Computed values

Crystal & Space group & Case & Functional & Remark & Result \\
\hline
In2O3 with an amorphous structure & - & O atom (bonded to 4 In at 2.18 to 2.28 Å), defect-free, quenched sample 7 & r²SCAN with semicore states & such values missed their lab check; a learned potential made the glass & ¹⁷O quadrupolar coupling constant C_Q 2.09 MHz \\
orthorhombic platinum silicide (PtSi) & Pnma, No. 62 & free-standing wire, 1.17 nm across and running along [100],, 40 atoms per repeat, as Pt20Si20, 300 K, current along the wire & PBEsol + non-self-consistent spin-orbit coupling on rescaled r²SCAN geometries & not checked against measurements; partly reconstructed from the ideal cut & ballistic conductance G_b 4.40 G₀; ballistic conductance per unit area 0.320 ×10¹⁵ S/m²; bulk-normalized ballistic conductance per area 0.710; σ/σ_bulk in the constant relaxation time approximation with τ = τ_bulk 0.263 \\
hydroxylated α-Al2O3(0001), with 15.3 bridging OH per nm² & - & Ga atom (bonded to 3 Br, and to O of the surface) of intact adsorbed GaBr3, coverage 0.73 per nm² & HSE06 ΔSCF on r²SCAN+rVV10 geometries & its lab check passed, but had no case like this; its calibration, in a metal, may not carry over & Ga 2p3/2 binding energy (referenced to the vacuum level of the adsorbate-free surface, calibrated to one measured line) 1123.15 eV \\
wurtzite gallium nitride & P6_3mc, No. 186 & vacancy–indium complex (VGa–InGa), net spin 2 μB at charge +1 and 3 μB at charge 0 & HISS & the same atoms are lower as another defect; may be a broken-symmetry spin state; the spin is unsure; the carrier changes its orbital on the way; such barriers missed their lab check, and real ones can be far lower & classical hole trapping barrier from configuration-coordinate potential energy curves, defect charge 0 before capture 0.11 eV; activation barrier for capture of a hole at charge 0, Marcus model 0.14 eV \\
gaseous V(O)Me & - & name: methyloxovanadium & binary-encounter-Bethe (BEB) theory on G0W0 levels//ωB97X-D3(BJ) & not checked against measurements & total electron ionization cross section at 10 eV 0.215 Å²; total electron ionization cross section at 12 eV 0.653 Å²; total electron ionization cross section at 15 eV 1.93 Å²; total electron ionization cross section at 20 eV 4.01 Å²; total electron ionization cross section at 30 eV 6.73 Å²; total electron ionization cross section at 50 eV 8.91 Å² \\
Ge-doped AlSb (F-43m, 2.7×10²⁰ cm⁻³, 1.56% of Sb sites substituted) & - & periodic array of neutral dopants, at the undoped r2SCAN+rVV10 lattice & r²SCAN & the same calculation in HSE06 missed its lab check & SOC-induced change in optical effective mass (undoped host, rigid bands, same hole concentration) 19 % \\
low-cristobalite SiO2(101) carrying 4.9 single (Q³) SiOH groups per 100 Å² & - & reaction O-SiHCl2* + NH3 → O-SiCl2(NH2)* + H2 (co-reactant's ligand exchange; following O-H* + SiHCl3 → O-SiHCl2* + HCl; the grafted Si is bonded to one O of the surface), 1.63 nm² cell & r²SCAN+rVV10 & - & zero-point correction to the barrier height measured from the adsorbed reactants -0.15 eV; zero-point energy correction to the transition-state energy relative to the separated reactants 0.00 eV; ZPE(adsorbed pre-reaction complex) − ZPE(separated reactants) 0.15 eV; ΔZPVE from isolated reactants to isolated products -0.16 eV \\
amorphous Al2O3 between TiN(001) electrodes with 5.2 more O per nm² & - & Ti atom (bonded to 5 N at 1.93 to 2.14 Å; 2.3 Å from the defect's centre; 0.3 Å into the electrode from the electrode's outer plane) at an O vacancy (2.1 Å into the amorphous Al2O3 from the electrode's outer plane) in a stack & PBEsol ΔSCF on r²SCAN geometries & atoms' shifts narrowly missed their lab check; one small model of the interface; the stack has a lower, rebuilt form & Ti 2p3/2 core-electron binding energy (CEBE) from the Fermi level, with one-line calibration to experiment 455.68 eV; shift in the titanium 2p binding energy from its average in the interior of the electrode in the structure without the defect 0.19 eV; initial-state term of the Ti 2p XPS chemical shift, measured from the mean peak position within the electrode of the model without the defect 0.12 eV; ΔE_B(Ti 2p), final-state component, with zero at the mean line inside the electrode of the defect-free stack 0.07 eV \\
a-In-Ga-O (cation ratio In:Ga = 2:1) & - & O atom (neighbours In at 2.04 Å (which has 5 O), In at 2.09 Å (6 O), In at 2.13 Å (5 O); 2.42 Å from the defect) at interstitial H (charge -1; as H on metal; nearest metals In at 1.8 Å, In at 2.0 Å, In at 3.0 Å, In at 3.4 Å and Ga at 3.5 Å) & LAK on r²SCAN geometries & such values missed their lab check; a learned potential made the glass; usually not the lowest form at this charge; includes a lasting rearrangement of the glass & ¹⁷O quadrupolar coupling constant C_Q 6.33 MHz; asymmetry parameter η of the electric field gradient tensor 0.21 \\
rutile titanium dioxide & P4_2/mnm, No. 136 & iron on the titanium site (FeTi), net spin 3 μB at charge +1 and 4 μB at charge 0 & r²SCAN & one charge is never the lowest (negative U); the spin is unsure; depends on the cell's size; the host itself traps this carrier about as well; this method missed its lab check & trap level E_t − E_v (+/0) 0.37 eV; trap depth E_c − E_t (+/0) 1.84 eV \\
Ag adatom at a close-packed Nb(110) step & - & - & transition-state theory on RPBE with PBEsol's prefactor & the same calculation in r2SCAN+rVV10 missed its lab check on barriers; the slab's magnetism may be an artefact; the prefactor is assumed, and may be tenfold off & single-path rate of adatom descent at the step via atomic exchange at 25 °C 1.8e-06 s⁻¹; single-path rate of adatom descent at the step via atomic exchange at 100 °C 0.0067 s⁻¹; single-path rate of adatom descent at the step via atomic exchange at 250 °C 78 s⁻¹; single-path rate of adatom descent at the step via atomic exchange at 400 °C 14000 s⁻¹ \\
hydroxylated rutile SnO2(110) slab, 4.7 terminal OH and 4.7 μ-OH per nm² & - & F atom (in F5W; bonded to W; accepting an H bond from O; one of 4 alike) of the adsorbed product of the step O-H* + WF6 → O-WF5* + HF, coverage 0.78 per nm² & PBEsol ΔSCF on r²SCAN+rVV10 geometries & its lab check passed, but had no case like this; the product may have lower forms & F 1s binding energy (referenced to the vacuum level of the adsorbate-free surface, calibrated to one measured line) 690.88 eV \\
pristine Ru(0001) slab & - & band of the Ru-F stretch of F bonded to Ru and W (mixed with the skeletal bend at W bonded to five F and three Ru; one mode per cell) at the reacting site before the step WF5* → WF4* + F* (earlier: WF6 dissociates at its bond to F), 1.0 nm² cell & rev-vdW-DF2 & - & ⟨d⟩ of the stretching bonds 2.260 Å \\
Ni in place of one Mo atom 2.5 Å below the Mo(111) surface & - & - & BEEF-vdW on rescaled rev-vdW-DF2 geometries & the same calculation in rev-vdW-DF2 missed its lab check on pure metals & substitution energy relative to bulk Mo and ferromagnetic bulk Ni 0.94 eV; energy change on moving the impurity to this site from an equivalent site 5.2 Å below the surface -0.05 eV \\
Si on Ga's site with added H near the interface of SiO2 on the polar faces of GaN & - & 3.3 Å into the GaN from interface 1, the Ga face, (0001), of GaN against SiO2 & HISS & one site in one model; its depth differs with its charge; not checked against measurements & H binding energy at fixed charge state q = +1 (free-atom reference, positive = bound) 0.92 eV \\
As2GaIn & - & primary As recoil, CuAu-ordered zinc blende structure, bonded to 2 Ga and 2 In, 144-atom cell at 0 K, kicked about 3° off [111], 70° from pointing at a bonded neighbour, on a line that passes 2.2 Å from the As atom 3.3 Å ahead & r²SCAN molecular dynamics & not checked against measurements; from the kinematics of one head-on collision with a free atom & threshold H ion energy for any lasting displacement damage 182 eV; threshold He ion energy for any lasting displacement damage 49.4 eV; threshold B ion energy for any lasting displacement damage 21.6 eV; threshold F ion energy for any lasting displacement damage 14.7 eV; threshold Ar ion energy for any lasting displacement damage 10.5 eV; threshold As ion energy for any lasting displacement damage 9.52 eV \\
Si dangling bond (backed by one Ge, one O and one Si) with Sb in place of the Si near the interface of HfO2/SiO2 on Si0.5Ge0.5(001) strained to Si & - & 0.6 Å into the Si0.5Ge0.5 from interface 1, the upper (001) face of Si0.5Ge0.5 against SiO2 & TASK & one site in one model; a metastable level in HSE06; the same calculation in HSE06 missed its lab check & E(0/-1) − E_V, with E_V of Si0.5Ge0.5 0.71 eV \\
diamond cubic Si & Fd-3m & Au on Si's site next to interstitial Na, charge -1, spin 1/2, about C1 symmetry, nucleus: Au with 4 Si at 2.33 to 2.50 Å and 1 Na at 2.57 Å, part of the defect, 2.5 Å from the atom with the most spin & r²SCAN on HSE06 geometries & transition-metal guests' couplings missed their lab check; the orbital term is left out, and may be large & A_iso(¹⁹⁷Au) -16.9 MHz; gold-197 anisotropic hf parameter b (A∥ = a + 2b) 16.1 MHz \\
hydroxyl-covered wurtzite-type ZnO(0001) bearing 5.6 bridge-bonded OH groups per square nanometer & - & surface Zn atom (bonded to 3 O, and to C of the adsorbate; 1.1 Å below the adsorbate-free surface's top heavy atom) beside intact adsorbed C2H4, coverage 0.92 per nm² & r²SCAN on r²SCAN+rVV10 geometries & the slab has an unscreened polarization field; a bond of the surface opens & ground-state partial charge on Zn from Bader analysis 1.10 e; Bader atomic charge q(Zn) in the core-hole final state, hole charge counted 1.68 e \\
cubic Sc2O3 & Ia-3 & interstitial H, charge -1, C3 symmetry, local vibrational mode: the 2nd highest of 2 & r²SCAN & - & fraction of the mode's kinetic energy localized on the defect's H atom 0.88; tilt of the defect H atom's oscillation direction away from ⟨111⟩ 0 deg \\
gaseous Ir(allyl) & - & name: (allyl)iridium & G0W0@ωB97X-D3(BJ)//ωB97X-D3(BJ) & not checked against measurements & binding energy of occupied level 7, counted from the highest, with levels of like energy grouped 13.0 eV; binding energy of occupied level 8, counted from the highest, with levels of like energy grouped 14.1 eV; binding energy of occupied level 9, counted from the highest, with levels of like energy grouped 14.6 eV; binding energy of occupied level 10, counted from the highest, with levels of like energy grouped 16.3 eV; binding energy of occupied level 11, counted from the highest, with levels of like energy grouped 18.6 eV; binding energy of occupied level 12, counted from the highest, with levels of like energy grouped 21.6 eV \\
hexagonal AlNTi2 & P6_3/mmc, No. 194 & oxygen interstitial (O_i), most stable site, O next to 3 Al and 2 Ti, O taken from H2O with release of H2 & PBEsol on rescaled r²SCAN geometries & not checked against measurements & solution energy E_sol excluding zero-point energy -0.97 eV; solution energy E_sol with r²SCAN ZPE -1.19 eV \\
gaseous BMe2(OiPr) & - & name: isopropoxydimethylborane & G0W0@ωB97X-D3(BJ)//ωB97X-D3(BJ) & - & binding energy of occupied level 7, counted from the highest, with levels of like energy grouped 14.4 eV; binding energy of occupied level 8, counted from the highest, with levels of like energy grouped 14.7 eV; binding energy of occupied level 9, counted from the highest, with levels of like energy grouped 15.3 eV; binding energy of occupied level 10, counted from the highest, with levels of like energy grouped 15.8 eV; binding energy of occupied level 11, counted from the highest, with levels of like energy grouped 17.7 eV; binding energy of occupied level 12, counted from the highest, with levels of like energy grouped 19.8 eV \\
O vacancy near the interface of SiO2-on-Si(001) (structure model 3) & - & 0.4 Å into the amorphous SiO2 from interface 1 & HISS & one site in one model; one charge is only metastable; the same calculation in HSE06 missed its lab check & +2/0 CTL with respect to the VBM of Si -0.99 eV; +1/0 CTL with respect to the VBM of Si -2.36 eV \\
cubic titanium nitride (TiN) & Fm-3m, No. 225 & (100) cleavage with Cr replacing Ti atoms at the fracture plane, 2.79 Cr per nm² or 1 per 4 primitive cells of the plane, neutral cell, cut between atomic planes 2.12 Å apart, with Ti and N outermost on both sides & r²SCAN+rVV10 on r²SCAN geometries & not checked against measurements & change in relaxed work of separation per Cr atom (bulk-to-surface segregation energy, negative if embrittling) -0.16 eV; relative change in relaxed work of separation with respect to the pure crystal -2.0 %; relaxed cleavage energy (sum over both faces) 3.51 J/m² \\
oxygen-vacancy–fluorine complex near the interface of an amorphous La2O3 film on amorphous SiO2 & - & 0.3 Å into the amorphous SiO2 from interface 1 & HSE06 & one site in one model & net spin polarization N↑ − N↓ in charge state 0 1 Bohr magnetons; shortest bond distance from the F atom, to a neighbouring La, charge state 0 2.304 Å; Q(F) from IAO analysis, charge state 0 -0.48 e; Hirshfeld spin on the main spin-bearing atom, Si, q = 0 0.61 Bohr magnetons \\
rhombohedral perovskite lanthanum aluminate & - & lithium interstitial migration, path: the lowest for long-range travel, charge +1 & r²SCAN & rough, as the host's stress is far from linear; depends on the cell's size; not checked against measurements & migration volume (positive if pressure raises the barrier) 2.8 Å3; strain derivative of the migration barrier for biaxial strain in the (001) plane (tensile positive) -154 meV/%; (∂E_m/∂ε)_min over orientations, uniaxial stress along [100], tension positive -252 meV/%; (∂E_m/∂ε)_max over orientations, uniaxial stress along [100], tension positive 74 meV/% \\
gaseous iPrCpH & - & name: 1-isopropylcyclopentadiene & G0W0@ωB97X-D3(BJ)//ωB97X-D3(BJ) & - & binding energy of occupied level 7, counted from the highest, with levels of like energy grouped 13.7 eV; binding energy of occupied level 8, counted from the highest, with levels of like energy grouped 14.2 eV; binding energy of occupied level 9, counted from the highest, with levels of like energy grouped 14.6 eV; binding energy of occupied level 10, counted from the highest, with levels of like energy grouped 14.9 eV; binding energy of occupied level 11, counted from the highest, with levels of like energy grouped 15.5 eV; binding energy of occupied level 12, counted from the highest, with levels of like energy grouped 16.6 eV \\
β-ZrF4(100) slab with one ZrF4 unit added & - & reaction ZrI2* + 2 F* → ZrF2I2(g) at the added Zr atom (originally bonded to 6 F), 1.54 nm² cell & ωB97M-V//r²SCAN+rVV10 & not checked against measurements & energy to desorb the etch product 1.94 eV \\
monoclinic hafnium oxide & - & silicon–niobium complex (SiHf–NbHf), net spin 0 μB at charge +1 and 1 μB at charge 0 & HSE06 & - & configuration coordinate displacement ΔQ for the +1/0 transition 1.42 amu^½ Å; peak atomic displacement for the +1/0 charge-state pair 0.11 Å \\
amorphous indium gallium zinc oxide with an atomic ratio of In:Ga:Zn = 1:3:6 & - & O atom (bonded to 4 Zn; 2.70 Å from the defect) at interstitial H (charge -1; as H on metal; nearest metals Zn at 1.7 Å, Zn at 1.7 Å, Zn at 3.1 Å, Zn at 3.1 Å and Zn at 3.3 Å) & HSE06 on r²SCAN geometries & such values missed their lab check; a learned potential made the glass; usually not the lowest form at this charge & ¹⁷O quadrupolar coupling constant C_Q 2.40 MHz \\
the gas-phase silylation Ir(acac)(cod) + SiHCl3 → Ir(SiCl3)(cod) + Hacac & - & Hacac: acetylacetone (enol), acac: acetylacetonate, cod: 1,5-cyclooctadiene & ωB97X-D3(BJ) & - & singlet TS entropy with respect to the isolated reactants (step 2 of 2, 298 K, 1 bar) -173.5 J/(mol K); ZPE(TS) − ΣZPE(separated reactants) for step 2 of 2 on the singlet path -1.7 kJ/mol \\